DFT results

With r2SCAN shifted to the HSE06 gap with spin–orbit coupling, we obtain for BiCaFS2 (P4/nmm, no. 129) a n_∞ of 3.96, a high-frequency dielectric constant ε_∞ of 15.7, an index of refraction at 589 nm of 4.19, an optical anisotropy Δn in the long-wavelength limit of 1.885, an optical birefringence at 589 nm of 1.871 and a direct absorption edge (α = 1 μm⁻¹) of 0.57 eV.
Calculations on Li4Sr3P4 (lithium strontium phosphide) (Immm, no. 71) with r2SCAN shifted to the HSE06 gap yield a n_∞ of 2.70, a high-frequency dielectric constant ε_∞ of 7.29, an index of refraction at 589 nm of 3.09, an optical anisotropy Δn in the long-wavelength limit of 0.146, an optical birefringence at 589 nm of 0.107 and a direct absorption edge (α = 1 μm⁻¹) of 1.94 eV.
Calculations on BaNb2O3(AsO4)2 (R-3m) with r2SCAN shifted to the HSE06 gap yield a n_∞ of 1.92, a high-frequency dielectric constant ε_∞ of 3.68, an index of refraction at 589 nm of 1.97, an optical anisotropy Δn in the long-wavelength limit of 0.025, an optical birefringence at 589 nm of 0.040 and a ν_d of 23.
With r2SCAN shifted to the HSE06 gap with spin–orbit coupling, we obtain for Cu2PbS4Si (P3_221, no. 154) a n_∞ of 2.79, a high-frequency dielectric constant ε_∞ of 7.80, an index of refraction at 589 nm of 3.18, an optical anisotropy Δn in the long-wavelength limit of 0.059, an optical birefringence at 589 nm of 0.085 and a direct absorption edge (α = 1 μm⁻¹) of 1.91 eV.
With r2SCAN+rVV10 shifted to the HSE06 gap, we obtain for CsK3O2 (Pn-3m) a n_∞ of 1.80, a high-frequency dielectric constant ε_∞ of 3.25, an index of refraction at 589 nm of 1.88, a direct absorption edge (α = 1 μm⁻¹) of 3.66 eV, a calculated absorption onset energy minus bandgap of 0.93 eV and a direct absorption edge (α = 10 μm⁻¹) of 3.88 eV.
Calculations on C12H9I2N3Pb (Cc, no. 9) with r2SCAN+rVV10 shifted to the HSE06 gap yield a n_∞ of 2.11, a high-frequency dielectric constant ε_∞ of 4.45, an index of refraction at 589 nm of 2.29, an optical anisotropy Δn in the long-wavelength limit of 0.374, an optical birefringence at 589 nm of 0.517 and a direct absorption edge (α = 1 μm⁻¹) of 2.53 eV.
With r2SCAN+U shifted to the HSE06 gap, we obtain for Zn2GaV3O8 (zinc gallium vanadium oxide) (R-3, no. 148) a n_∞ of 2.08, a high-frequency dielectric constant ε_∞ of 4.31, an index of refraction at 589 nm of 2.16, an optical anisotropy Δn in the long-wavelength limit of 0.097, an optical birefringence at 589 nm of 0.164 and a ν_d of 12.
With r2SCAN+U shifted to the HSE06 gap, we obtain for MgMn3CrO8 (magnesium manganese chromium oxide) (C2/m, no. 12) a n_∞ of 2.23, a high-frequency dielectric constant ε_∞ of 4.98, an index of refraction at 589 nm of 2.35, an optical anisotropy Δn in the long-wavelength limit of 0.210, an optical birefringence at 589 nm of 0.234 and a direct absorption edge (α = 1 μm⁻¹) of 2.42 eV.